DFT results

Compound & Case & Method & Remark & Result \\
\hline
NH$_2$NH on the (110) surface of molybdenum precovered with 6.2 bromine atoms per nm² & 1.12 nm² surface supercell & RPBE//rev-vdW-DF2 & the same calculation in rev-vdW-DF2 missed its lab check on clean surfaces & formation energy with NH$_3$(g) and H$_2$(g) as reference states 1.10 eV; coverage-induced change in adsorption energy from the clean surface (positive if weaker) 0.54 eV \\
substitutional fluorine impurity (F_O) in low-density (4.75 g cm⁻³) amorphous InGaZnO$_4$ & where the host O had bonds of 1.82 Å to Ga and 2.15 and 2.16 Å to In, Fermi level at the bottom of the conduction band, with respect to 1/2 F$_2$ and 1/2 O$_2$ & HSE06 (relaxed in HSE06) & a learned potential made the glass; not checked against measurements; one site in one model & E^f (q = +1) -0.46 eV \\
atomic O on Ru(0001) & - & rev-vdW-DF2 & this method missed its lab check & formation energy with H$_2$O(g) and H$_2$(g) as reference states -0.63 eV \\
IrO(chd) adsorbed on Ir(211) & chd: 1,3-cyclohexadiene & r²SCAN+rVV10//rev-vdW-DF2 & the same calculation in rev-vdW-DF2 missed its lab check & ΔE$_f$ [Ir(s), CH$_4$(g), H$_2$O(g), H$_2$(g) reference] 4.95 eV \\
Ni(111) with adsorbed Si(CH$_3$)$_2$ & - & rev-vdW-DF2 & this method missed its lab check & ΔE$_f$ (vs. CH$_4$(g), SiH$_4$(g), H$_2$(g)) -0.77 eV \\
an O vacancy holding one H in amorphous In-Zn oxide (In:Zn = 1:1) & mean over 4 sites with 3 In + 1 Zn around the site, Fermi level at the conduction band minimum, against ½O2 and ½H2 & HSE & a learned potential made the glass; not checked against measurements & E^f (q = +1) 2.70 eV \\
interstitial H near the interface of Si3N4 on Si(001) & 7.2 Å into the Si from interface 1, bonded to 2 Si at charge +1, bonded to 1 Si at charge -1, Fermi level at the VBM of Si, against H2 molecules & HSE & one site in one model; not checked against measurements & defect formation energy E$_f$ for q = +1 0.77 eV; defect formation energy E$_f$ for q = 0 1.71 eV; defect formation energy E$_f$ for q = -1 2.38 eV \\
interstitial O in amorphous In-Zn oxide (In:Zn = 1:2) & at a site where it rests at charge 0 as a peroxide ion, with O bonded to In at 2.18 Å, In at 2.23 Å, In at 2.32 Å, and O bonded to Zn at 2.02 Å, Zn at 2.05 Å, Zn at 2.27 Å, Fermi level at the conduction band minimum, against ½O2 & DD-PBE0 & a learned potential made the glass; not checked against measurements, and a related check on crystals missed; a single hole may be bound too weakly; one site in one model; includes a lasting rearrangement of the glass; a lower form of another sort isn't counted & E^f (q = -1) 0.44 eV \\
PH adsorbed on Cu(111) & - & rev-vdW-DF2 & this method missed its lab check & formation energy with PH$_3$(g) and H$_2$(g) as reference states -0.60 eV \\
Al(C$_2$H$_5$)F on the Al-terminated (110) surface of Al$_3$Ta & - & RPBE//rev-vdW-DF2 & the same calculation in rev-vdW-DF2 missed its lab check & ΔE$_f$ [Al(s), CH$_4$(g), HF(g), H$_2$(g) reference] -0.21 eV \\
CO-precovered Rh(111) (6.0 CO per nm²) with adsorbed RhCl & 1.01 nm² surface supercell & r²SCAN+rVV10//rev-vdW-DF2 & the same calculation in rev-vdW-DF2 missed its lab check on clean surfaces; the slab's lower magnetic state isn't used & E$_{form}$ (ref. Rh(s), HCl(g), H$_2$(g)) -0.11 eV; coverage-induced change in adsorption energy from the clean surface (positive if weaker) -0.21 eV \\
ScHI$_2$ on the Al/Sc-terminated (111) surface of Al$_3$Sc & - & RPBE//rev-vdW-DF2 & the same calculation in rev-vdW-DF2 missed its lab check & E$_{form}$ (ref. Sc(s), HI(g), H$_2$(g)) -4.45 eV \\
Hf(NH$_2$)I on the Hf/N-terminated (100) surface of HfN & - & RPBE//rev-vdW-DF2 & the same calculation in rev-vdW-DF2 missed its lab check; the program warned about an electronic state & ΔE$_f$ [Hf(s), HI(g), NH$_3$(g), H$_2$(g) reference] -2.36 eV \\
Ni(iPr-dad) adsorbed on Ni/Si-terminated NiSi(111) & iPr-dad: 1,4-diisopropyl-1,4-diazabutadiene & r²SCAN+rVV10//rev-vdW-DF2 & the same calculation in rev-vdW-DF2 missed its lab check & ΔE$_f$ [Ni(s), CH$_4$(g), NH$_3$(g), H$_2$(g) reference] 5.54 eV \\
O-vacancy defect near the interface between HfO$_2$ and Si(001) & 2.7 Å into the amorphous HfO2 from interface 1, the upper (001) face of Si against HfO2, at a site bonded to 3 Hf, Fermi level at the VBM of Si, against O2 molecules & HSE & one site in one model; not checked against measurements & defect formation energy E$_f$ for q = +1 5.02 eV; defect formation energy E$_f$ for q = 0 6.31 eV \\
O-vacancy defect near the interface of an amorphous HfO$_2$ film on amorphous InGaZn$_4$O$_7$ & site with 2 Ga and 2 Zn neighbors in amorphous InGaZn$_4$O$_7$, 5.1 Å away from interface 2, electron chemical potential at the a-InGaZn$_4$O$_7$ VBM, with respect to O$_2$ molecules & r²SCAN & one site in one model; the defect moves or rebonds away from this site; not checked against measurements & defect formation energy E$_f$ for q = +1 3.57 eV \\